Formula & Space group & System & Method & Remark & Calculated band gap [eV] \\
\hline
RuMo7 & Im-3m, No. 229 & - & r2SCAN meta-GGA & - & 0.00 \\
BiCdAsO5 & P-1, No. 2 & biaxial ε_∥ = +1.5%, (001) plane & GGA-PBEsol & - & 2.96 \\
Sc3Au4 & I4/mmm & on the lattice of Sc3Cu4 & r2SCAN meta-GGA & - & 0.00 \\
TaRb3Se4 & I-43m, No. 217 & - & AM05 & - & 2.15 \\
NaLaTi2O6 & P4/mmm & -1% biaxial strain in the (100) plane & r2SCAN+rVV10 & - & 2.39 \\
TaVTi2Se8 & P-1 & on the lattice of TaVSn2Se8 & HSE06 hybrid DFT & doubtful & 0.29 \\
RuLaCa2O6 & C2/m, No. 12 & - & GGA-PBEsol & doubtful: the gap is so narrow that the bands may be crossed or inverted & 0.10 \\
Nb6C5N & P-31m, No. 162 & - & DFT-LDA & - & 0.00 \\